According to HISS+SOC, Au₂Ga₂Sb (0001) [P6₃/mmc] (12.8 Å film) has a theoretical energy gap of 0.00 eV.

According to HSE06, a slab cut parallel to the (101) plane of Sc₃PdGa₂ (about 9 Å thick ({310} on the underlying cubic axes), with In for the outermost Ga) has a theoretical energy gap of 0.00 eV.

According to HISS, BaIrNiCu [R3m] has a theoretical energy gap of 0.00 eV.

According to r2SCAN, V₄Rh₄Co (001) [I4/mmm] (5.5 Å film) (remark: doubtful) has a theoretical energy gap of 0.00 eV.

According to r2SCAN, Mg₅Zn₃O₈ [Pm] has a theoretical energy gap of 2.80 eV.

According to HSE06, SrCd₂Ge₂ (100) [I4/mmm] (4.5 Å film) has a theoretical energy gap of 0.00 eV.

At the HSE06 level, Y₂Rh₂Zn (100) [C2/c] (19.1 Å film) shows a theoretical energy gap of 0.00 eV.

At the PBEsol level, HfTiGe₄ [Amm2] shows a theoretical energy gap of 0.00 eV.